| formula | system | functional | remark | ⟨σ_ion v⟩ for Maxwellian electrons at kT_e = 2 eV [m³/s] | ⟨σ_ion v⟩ for Maxwellian electrons at kT_e = 3 eV [m³/s] | ⟨σ_ion v⟩ for Maxwellian electrons at kT_e = 5 eV [m³/s] | ⟨σ_ion v⟩ for Maxwellian electrons at kT_e = 10 eV [m³/s] |
|---|---|---|---|---|---|---|---|
| gaseous Zn(SH) | name: (sulfanyl)zinc | binary-encounter-Bethe (BEB) theory on G0W0 levels//ωB97X-D3(BJ) | not checked against measurements | 5.3e-16 | 3.3e-15 | 1.7e-14 | 6.9e-14 |
| gaseous TeH(vinyl) | name: hydrido(vinyl)tellurium | binary-encounter-Bethe (BEB) theory on G0W0 levels//ωB97X-D3(BJ) | not checked against measurements | 7.7e-16 | 4.6e-15 | 2.3e-14 | 9.8e-14 |
| gaseous YCp2(SiH3) | name: bis(cyclopentadienyl)(silyl)yttrium | binary-encounter-Bethe (BEB) theory on Hartree-Fock orbitals with an ωB97M-V threshold | not checked against measurements | 1.8e-15 | 1.1e-14 | 5.4e-14 | 2.4e-13 |
| gaseous GeMe3(OAc) | name: (acetato)trimethylgermane | binary-encounter-Bethe (BEB) theory on G0W0 levels//ωB97X-D3(BJ) | not checked against measurements | 3.3e-16 | 3.2e-15 | 2.4e-14 | 1.3e-13 |
| gaseous CFClBr2 | name: dibromochlorofluoromethane | binary-encounter-Bethe (BEB) theory on G0W0 levels//ωB97X-D3(BJ) | not checked against measurements | 2.9e-16 | 2.7e-15 | 1.9e-14 | 9.8e-14 |
| gaseous tBu-dad | name: 1,4-di-tert-butyl-1,4-diazabutadiene | binary-encounter-Bethe (BEB) theory on G0W0 levels//ωB97X-D3(BJ) | not checked against measurements | 6.2e-16 | 5.4e-15 | 3.8e-14 | 2.1e-13 |
| gaseous NI | name: nitrogen monoiodide | binary-encounter-Bethe (BEB) theory on G0W0 levels//ωB97X-D3(BJ) | not checked against measurements | 2.1e-16 | 1.8e-15 | 1.1e-14 | 5.3e-14 |
| gaseous SiMe2Et | name: ethyldimethylsilicon | binary-encounter-Bethe (BEB) theory on G0W0 levels//ωB97X-D3(BJ) | not checked against measurements | 6.8e-16 | 4.4e-15 | 2.5e-14 | 1.2e-13 |
| gaseous RhCp(CO)2 | name: dicarbonyl(cyclopentadienyl)rhodium | binary-encounter-Bethe (BEB) theory on G0W0 levels//ωB97X-D3(BJ) | not checked against measurements | 1.1e-15 | 6.6e-15 | 3.6e-14 | 1.7e-13 |
| gaseous AlMe2(hfac) | name: (hexafluoroacetylacetonato)dimethylaluminium | binary-encounter-Bethe (BEB) theory on G0W0 levels//ωB97X-D3(BJ) | not checked against measurements | 3.1e-16 | 3e-15 | 2.3e-14 | 1.4e-13 |
| gaseous AgCl(CNMe) | name: chloro(methyl isocyanide)silver | binary-encounter-Bethe (BEB) theory on G0W0 levels//ωB97X-D3(BJ) | not checked against measurements | 6.4e-16 | 4.5e-15 | 2.5e-14 | 1.2e-13 |
| gaseous Ta(NMe2)4 | name: tetrakis(dimethylamido)tantalum | binary-encounter-Bethe (BEB) theory on G0W0 levels//ωB97X-D3(BJ) | not checked against measurements | 3.4e-15 | 1.6e-14 | 7.5e-14 | 3.3e-13 |